Calculated properties

amorphous silicon oxycarbide with 9% C and no H (modelled as Si42C10O64), reaction Si-O + HF → Si-F + H-O of one molecule with one Si-O bond, at one 1.68 Å bond picked for a low product, with the attacked Si bonded to 3 O and 1 C, and the leaving O to 2 Si at an angle of 125° to the bond / transition-state theory on r2SCAN+rVV10 (remark: not checked against measurements; the glass is a bond-switching model; may be several orders of magnitude too high; no tunnelling or back reaction) / intrinsic rate constant at 25 °C with the molecule in place at the bond (log10 of the value in s⁻¹) 5.3 / log10 of the number of reactions per bond per second at 25 °C when equilibrated with the gas at 1 bar 5.2
ZnO, O vacancy adjacent to N substituting for O (V_{O}–N_{O}), charge 0, spin 1/2, about Cs symmetry, nucleus: Zn with 3 O at 1.94 to 1.95 Å, with the most spin, mean of 2 alike / r2SCAN on HSE06 geometries (remark: this charge is never the stable one) / ⁶⁷Zn quadrupolar coupling constant CQ 38.0 MHz / Voronoi spin population of the atom 0.169 electrons
a-InGaZnO (In:Ga:Zn = 3:2:1), In atom (neighbours O at 2.10, 2.11, 2.12, 2.14 and 2.23 Å; nearest metal Ga at 3.05 Å; 2.47 Å from the defect) at interstitial H (charge 0; as H on metal; nearest metals Ga at 1.9 Å, In at 2.4 Å, In at 2.5 Å, In at 2.6 Å and Ga at 2.9 Å) / HSE06 on r2SCAN geometries (remark: a learned potential made the glass; this form is never the stable one in HSE06) / s-orbital spin population in the atom's PAW sphere -0.005 electrons / l = 1 projected spin population in the atom's PAW augmentation sphere -0.004 electrons / d spin density integrated over the atom's PAW sphere 0.001 electrons
beta-Ga2O3 [C2/m, no. 12], Hf substituting for Ga (Hf_{Ga}), q = +1 defect at the Ga(oct) position / r2SCAN + T-matrix (remark: not checked against measurements; the defect's scattering is probably a little low; a weak resonance can come from the cell's size) / phonon frequency at the scattering resonance 2.3 THz
CdTe [F-43m, no. 216], Se substituting for Te at the (111) coherent twin boundary, ortho-twin, in the 0 charge state / HSE06 on r2SCAN geometries (remark: not checked against measurements) / E_seg at the site nearest the fault plane, negative for binding -0.003 eV
bare (111)-oriented aluminum surface, surface Al atom (bonded to 6 Al, and to N of the adsorbate; 0.7 Å above the adsorbate-free surface's top heavy atom) beside intact adsorbed SiMe3(NMe2), at a coverage of 0.91/nm² / RPBE ΔSCF on r2SCAN+rVV10 geometries (remark: its lab check passed, but had no case like this) / aluminum 2p3/2 electron binding energy below the Fermi level after calibration against a single experimental peak 73.15 eV / ΔEB(Al 2p3/2) relative to the substrate line 0.51 eV
Sc in place of one Ir atom 2.2 Å below the Ir(111) surface / RPBE on rescaled rev-vdW-DF2 geometries (remark: the same calculation in rev-vdW-DF2 missed its lab check on pure metals) / E_f(Sc_Ir) with respect to solid Sc and Ir -2.55 eV / segregation energy E_seg with respect to the same type of site at a depth of 4.4 Å (negative if this site is favoured) -0.64 eV
WYC2 [Pnma, no. 62], at the r2SCAN equilibrium geometry, lattice constants ordered b < a < c / HSE06 + Boltzmann transport with a constant mean free path (remark: the same calculation in r2SCAN missed its lab check; the mean Hall coefficient's sign depends on the scattering that is assumed; so anisotropic that a polycrystal's value can lie far from the mean) / 295 K ordinary Hall coeff. (low field, B along a, − for electrons, + for holes) 0.404 ×10⁻¹⁰ m³/C / ordinary low-field Hall coefficient RH for B ∥ b at 295 K (negative for electrons) -12.1 ×10⁻¹⁰ m³/C / ordinary weak-field Hall coefficient at 295 K with the field along the c axis (negative for electron-like carriers) 6.64 ×10⁻¹⁰ m³/C / ordinary ⟨RH⟩ (295 K, B → 0, orientation average) -1.69 ×10⁻¹⁰ m³/C
vanadium-doped tetragonal ZrO2 (P42/nmc), 12.5% of cation sites occupied by V, with compensating vacancies on 3.12% of cation sites, fully relaxed Zr27V4O64 supercell, one special quasi-random structure / DFT-PBEsol (remark: not checked against measurements; the tetragonal cell is distorted, and is tetragonal only on average) / smallest of the three pseudocubic lattice parameters 5.057 Å / middle pseudocubic lattice parameter 5.059 Å / longest cell edge in the pseudocubic setting 5.242 Å
IrLuGe [Pnma, no. 62], at the r2SCAN equilibrium geometry, lattice constants ordered b < a < c / PBEsol + Boltzmann transport with a constant mean free path (remark: the same calculation in r2SCAN missed its lab check; the mean Hall coefficient's sign depends on the scattering that is assumed) / 295 K ordinary Hall coeff. (low field, B along a, − for electrons, + for holes) 6.23 ×10⁻¹⁰ m³/C / ordinary low-field Hall coefficient RH for B ∥ b at 295 K (negative for electrons) 2.82 ×10⁻¹⁰ m³/C / ordinary weak-field Hall coefficient at 295 K with the field along the c axis (negative for electron-like carriers) -10.9 ×10⁻¹⁰ m³/C / ordinary ⟨RH⟩ (295 K, B → 0, orientation average) -0.631 ×10⁻¹⁰ m³/C
gaseous SnF3(NH2), name: amidotrifluorotin / r2SCAN-D4//ωB97X-D3(BJ) (remark: not checked against measurements) / vertical IE 11.25 eV / adiabatic ionization energy 10.28 eV / vertical electron affinity (VEA) 0.74 eV / adiabatic electron affinity (EA_a) 1.86 eV / VDE of the anion 3.19 eV
rutile MgF2 [P4_2/mnm, no. 136], P substituting for Mg (P_{Mg}) / DD-RSH-CAM / shortest P–F separation, defect charge +3 1.58 Å / P dopant offset from the lattice site at q = +3 0.00 Å / shortest P–F separation, defect charge +1 1.60 Å / P dopant offset from the lattice site at q = +1 0.03 Å / shortest P–F separation, defect charge 0 1.95 Å / P dopant offset from the lattice site at q = 0 0.01 Å
gas-phase reaction Nb(CH3)3Cl2 → Nb(CH3)3Cl + Cl / rev-vdW-DF2//PBE0-D3(BJ) (remark: not checked against measurements) / 298 K enthalpy of reaction 395.8 kJ/mol
the Σ11 (113)[1-10] symmetric tilt grain boundary in bcc Mo / DFT-r2SCAN / radius of the largest interstitial hole, to the nearest nucleus 2.22 Å
TiN/Al0.67Sc0.33N/TiN stack in short circuit ((0001)-oriented wurtzite film, Ti-terminated (111) electrodes), 8 cation planes thick, ordered alloy with zigzag chains of the rarer cation, rock-salt TiN strained to fit the film, abrupt single-domain model, with 1 N added for each outermost cation at its top interface, at the bottom electrode / r2SCAN+rVV10 (remark: this method missed its lab check; the electrode is strained by up to 5.6%; an electrode reconstructed; includes any change in the interface's bonding) / n-type Schottky barrier for P away from the electrode relative to P toward it -0.99 eV / n-type SBH difference between polarization states (away from minus toward the electrode, scaled to large film thickness) -0.95 eV / effective screening length of the metal–ferroelectric interface -0.040 Å
InGaZnO4 in a low-density amorphous state at 5.53 g/cm³, Ga atom (bonded to 4 O; 3.96 Å from the defect) at interstitial H (charge +1; as a hydroxyl; nearest metals In at 2.7 Å, In at 2.7 Å, Ga at 2.9 Å, In at 3.6 Å and Ga at 4.0 Å) / DFT-r2SCAN (remark: such values missed their lab check; a learned potential made the glass; the sign means little, as η is near 1) / ⁷¹Ga QCC (C_Q) 18.2 MHz / EFG asymmetry parameter η 0.92
single gas-phase pair of neutral Ne and Ni atoms, most stable electronic state found within the spin-unrestricted approach / scalar-relativistic r2SCAN / number of unpaired electrons (nα − nβ) at r = 0.15 Å 0.00 / number of unpaired electrons (nα − nβ) at r = 0.2 Å 0.00 / number of unpaired electrons (nα − nβ) at r = 0.25 Å 0.00 / number of unpaired electrons (nα − nβ) at r = 0.3 Å 2 / number of unpaired electrons (nα − nβ) at r = 0.35 Å 0.00 / number of unpaired electrons (nα − nβ) at r = 0.4 Å 0.00
β-Si3N4(0001) with 6.0 NH2 and 6.0 NH per nm², reaction N-MoCl4* + NH3 → N-MoCl3(NH2)* + HCl (co-reactant's ligand exchange; following N-H* + MoCl5 → N-MoCl4* + HCl; the grafted Mo is bonded to one N of the surface; one surface proton has also moved), 1.50 nm² cell / RPBE//r2SCAN+rVV10 (remark: r2SCAN+rVV10 missed its lab check on barriers) / activation energy with respect to the adsorbed reactant 1.09 eV / ETS − E(separated reactants) 0.74 eV
α-cristobalite SiO2(101) slab bearing 4.9 single silanols (≡Si-OH) per square nanometer of surface, band of the O-H stretch of weakly hydrogen-bonded OH bonded to Si (one mode per cell) at the reacting site before the step O-HfCl3* + H2S → O-HfCl2(SH)* + HCl (earlier: HfCl4 binds at O-H and loses Cl as HCl), in-plane cell area of 1.6 nm² / rev-vdW-DF2 / bond length averaged over the stretching bonds 0.981 Å
gaseous SiMe3, name: trimethylsilyl radical / ωB97M-V//ωB97X-D3(BJ) (remark: not checked against measurements) / vertical IE 7.11 eV / adiabatic ionization energy 6.05 eV / vertical electron affinity (VEA) 0.31 eV / VDE of the anion 1.44 eV
Hf0.5Zr0.5O2 in the tetragonal P42/nmc structure with Sc replacing 18.8% of the cations, charge-balanced by vacancies on 4.69% of the O sites, fully relaxed Hf13Zr13Sc6O61 supercell, one special quasi-random structure / DFT-PBEsol (remark: not checked against measurements; the tetragonal cell is distorted, and is tetragonal only on average; nearer to cubic than to tetragonal) / smallest of the three pseudocubic lattice parameters 5.070 Å / middle pseudocubic lattice parameter 5.072 Å / longest cell edge in the pseudocubic setting 5.075 Å
Hf2Si2O5N2 in non-crystalline form, reaction Si-O + H2O → Si-OH + H-O of one molecule with one Si-O bond, attack on Si with 3 O and 1 N neighbours at one 1.64 Å bond chosen for a low-lying transition state, the departing O having 1 Si and 2 Hf neighbours at 90° and 138° to the bond / r2SCAN+rVV10 (remark: a learned potential made the glass; other bonds change too; the attacked bond doesn't fully break) / zero-point energy correction to the transition-state energy relative to the free gas and the empty glass 0.03 eV / ZPE correction to the reaction energy (from the gas-phase molecule and pristine glass) 0.11 eV
3C-SiC, Ga substituting for C (Ga_{C}) / DFT-HSE06 / shortest Ga–Si separation, defect charge +3 2.26 Å / Ga dopant offset from the lattice site at q = +3 0.13 Å / shortest Ga–Si separation, defect charge +2 2.26 Å / Ga dopant offset from the lattice site at q = +2 0.00 Å / shortest Ga–Si separation, defect charge +1 2.18 Å / Ga dopant offset from the lattice site at q = +1 0.06 Å
a-WO3 with 4.1 OH/nm² (W native oxide model), reaction O-H* + Ru(C6H6)(chd) → O-Ru(C6H6)(chd·H)* (Ru(C6H6)(chd) = (benzene)(1,3-cyclohexadiene)ruthenium), A = 1.46 nm² per cell / HSE06-D3(BJ)//r2SCAN+rVV10 (remark: r2SCAN+rVV10 missed its lab check on barriers; a lower path may exist; one patch of a glass that a learned potential made; the saddle may be that of another motion) / energy barrier with respect to the adsorbed state 0.16 eV / energy of the transition state with respect to the separated reactants -0.76 eV